Q: What does HSE06 on r2SCAN geometries give for Ga-doped Si (Fd-3m, 7.7×10²⁰ cm⁻³, 1.56 at.% substitutional Ga) (non-SOC calculation, ordered array of neutral impurities, host at its undoped r2SCAN lattice constants) (remark: not checked against measurements)?
A: The impurity scattering potential for holes (rms matrix element times cell volume) at q = 0.58 Å⁻¹ and 0.29 eV from the valence band edge is 79 eV Å³.

Task: estimate the r2SCAN result for 3C-SiC (space group F-43m) with 0.926% of the Si atoms replaced by B (4.5×10²⁰ cm⁻³) (non-SOC calculation, ordered array of neutral impurities, host at its undoped r2SCAN lattice constants) (remark: not checked against measurements).
Answer: impurity scattering potential for holes (rms matrix element times cell volume) at q = 0.48 Å⁻¹ and 0.05 eV from the valence band edge 54 eV Å³

Task: estimate the HSE06 on r2SCAN geometries result for cubic SiC (3C, F-43m) with 3.12% of the silicon atoms replaced by gallium (1.5×10²¹ cm⁻³) (non-SOC calculation, ordered array of neutral impurities, host at its undoped r2SCAN lattice constants) (remark: not checked against measurements).
Answer: impurity scattering potential for holes (rms matrix element times cell volume) at q = 0.72 Å⁻¹ and 0.16 eV from the valence band edge 46 eV Å³

Q: What does r2SCAN give for SiGe (F-43m) with B on 6.25% of the Ge sites (1.5×10²¹ cm⁻³) (ordered alloy, periodic array of neutral dopants, at the undoped r2SCAN lattice, no spin-orbit coupling) (remark: not checked against measurements)?
A: The impurity scattering potential for holes (rms matrix element times cell volume) at q = 0.80 Å⁻¹ and 0.36 eV from the valence band edge is 27 eV Å³.

Task: estimate the TASK on r2SCAN geometries result for SiGe (F-43m) with Ga on 1.56% of the Ge sites (3.7×10²⁰ cm⁻³) (ordered alloy, periodic array of neutral dopants, at the undoped r2SCAN lattice, no spin-orbit coupling) (remark: not checked against measurements).
Answer: impurity scattering potential for holes (rms matrix element times cell volume) at q = 0.49 Å⁻¹ and 0.26 eV from the valence band edge 48 eV Å³

Q: What does LAK on r2SCAN+rVV10 geometries give for 2H-WSe2 (P63/mmc) with P on 1.56% of the Se sites (5.0×10²⁰ cm⁻³) (bulk layered crystal, periodic array of neutral dopants, at the undoped r2SCAN+rVV10 lattice, no spin-orbit coupling) (remark: not checked against measurements)?
A: The impurity scattering potential for holes (rms matrix element times cell volume) at q = 0.95 Å⁻¹ and 0.27 eV from the valence band edge is 4 eV Å³.

Q: What does r2SCAN on r2SCAN+rVV10 geometries give for 2H-WSe2 (space group P63/mmc) with Nb replacing 2% of the W atoms (3.2×10²⁰ cm⁻³) (layered bulk, neutral dopants in a periodic supercell, undoped r2SCAN+rVV10 lattice parameters, without SOC) (remark: not checked against measurements)?
A: The impurity scattering potential for holes (rms matrix element times cell volume) at q = 1.16 Å⁻¹ and 0.22 eV from the valence band edge is 17 eV Å³.

Q: What does r2SCAN give for hexagonal SiC (4H, P6₃mc) containing 7.6×10²⁰ B atoms/cm³ in place of 1.56% of the Si atoms (neutral dopants periodically arranged on hexagonal sites (4 C neighbors, symmetry 3m), undoped lattice constants from r2SCAN, SOC omitted) (remark: not checked against measurements; another form is close in energy, and other methods may prefer it)?
A: The impurity scattering potential for holes (rms matrix element times cell volume) at q = 0.59 Å⁻¹ and 0.14 eV from the valence band edge is 77 eV Å³.